First-principles data

Compound & Symmetry & Case & Functional & Electronic permittivity with the gap widened to HSE06's & Static permittivity with the gap widened to HSE06's \\
\hline
AgAl3Sb2Te2 & P-4m2 & carriers: holes & PBEsol, with the gap widened to HSE06's & 8.7 & 10.3 \\
BN & P63/mmc & carriers: holes & PBEsol, with the gap widened to HSE06's & 3.5 & 4.7 \\
BC2N & R3m, no. 160 & carriers: holes & PBEsol, with the gap widened to HSE06's & 4.9 & 5.8 \\
Cd2P2Se6 & R-3 & - & PBEsol, with the gap widened to HSE06's & 7.6 & 14.1 \\